According to GGA-PBEsol, NaZnGa₂ (space group Cmcm, no. 63) has a ΔHf of -0.10 eV/atom.